Q: What does r2SCAN give for Pd₂Cu₉Au₂Zn₃Sb₂ (space group P-3m1)?
A: The volume per atom is 14.2 Å³/atom.

Task: estimate the r²SCAN+rVV10 result for Ba4Au3Ge20 (space group Pm-3n).
Answer: compression modulus 69 GPa